Formula & Case & Functional & Remark & Quadrupole coupling C_Q of ⁷¹Ga [MHz] \\
\hline
am-InGaZnO$_4$ & Ga atom (bonded to 4 O; 2.66 Å from the defect) at an O vacancy (charge +2; the missing O was bonded to 1 In, 2 Ga and 1 Zn; nearest metals In at 2.3 Å, Zn at 2.3 Å, Ga at 2.4 Å, Ga at 2.7 Å and Ga at 2.9 Å) & HSE06 on r2SCAN geometries & such values missed their lab check; a learned potential made the glass; includes a lasting rearrangement of the glass & -16.7 \\